DFT-PBEsol run on 4H-Ag finished: lowest optical phonon at the zone centre (negative if imaginary) = 53.02 cm⁻¹
DFT-PBEsol run on ordered Ge0.5Si0.5O2 (space group C222_1), +2% uniaxial strain along [001] finished: lowest optical phonon at the zone centre (negative if imaginary) = 62.58 cm⁻¹, mean electronic relative permittivity = 2.554, long-wavelength refractive index (mean over directions) = 1.598
DFT-PBEsol run on cubic Na3SbSe4 (space group I-43m), +2% biaxial strain in the (001) plane, other dimensions held finished: lowest optical phonon at the zone centre (negative if imaginary) = 51.58 cm⁻¹
SevenNet-l3i5 (machine-learned potential) run on Mg2SnGeO6 (space group R3) finished: lowest optical phonon at the zone centre (negative if imaginary) = 161.0 cm⁻¹
DFT-PBEsol run on CoSe (space group P6_3/mmc), -3.6% uniaxial strain along [0001] finished: lowest optical phonon at the zone centre (negative if imaginary) = 41.82 cm⁻¹
PET-MAD-S 1.6 (machine-learned potential) run on PbZrO3 (space group Amm2) finished: lowest optical phonon at the zone centre (negative if imaginary) = -70.83 cm⁻¹
DFT-PBEsol run on TiSiO4 (space group I-4) finished: lowest optical phonon at the zone centre (negative if imaginary) = 22.09 cm⁻¹, mean electronic relative permittivity = 2.598, long-wavelength refractive index (mean over directions) = 1.612, birefringence (extraordinary less ordinary index) = 0.000
DFT (LDA) run on Cs2HgF4 (space group I4/mmm), +3% biaxial strain in the (001) plane, other dimensions held finished: lowest optical phonon at the zone centre (negative if imaginary) = 33.46 cm⁻¹, mean electronic relative permittivity = 2.787
Stillinger-Weber (force field) run on HgZnSSe (space group R3m), -1.2% uniaxial strain along [0001] finished: lowest optical phonon at the zone centre (negative if imaginary) = 75.00 cm⁻¹
MACE-MPA-0 (machine-learned potential) run on CdPbS2 (space group P-4m2) finished: lowest optical phonon at the zone centre (negative if imaginary) = 35.52 cm⁻¹
PET-MAD-S 1.6 (machine-learned potential) run on cubic PbTiO3 (space group Pm-3m) finished: lowest optical phonon at the zone centre (negative if imaginary) = -168.2 cm⁻¹
EAM (force field) run on MgCu2 Laves phase, at 20 GPa finished: lowest optical phonon at the zone centre (negative if imaginary) = 107.0 cm⁻¹